Calculated properties

When MgCdZnSe2S [P1] (P1 order with 56% unlike pairs) is calculated with DFT (PBEsol), the heat of formation is -0.84 eV/atom.

When monoclinic Zr-Ti-Ir compound ZrTi4Ir [#12] (under biaxial strain of +2.25% in the (001) plane) is calculated with BEEF-vdW, the density of electronic states g(E) within roughly 0.2 eV on either side of the Fermi level is 1.244 states/eV per atom, the strain energy per atom is 10.78 meV atom⁻¹ and the mean in-plane normal stress in the tension-positive convention is 4.731 GPa.